Calculations on STeZn2 [P3m1, no. 156] (ε_[11-20] = +1%, uniaxial) with DFT (r2SCAN) (remark: without LO-TO splitting) yield a highest Γ-point phonon frequency of 326 cm^-1.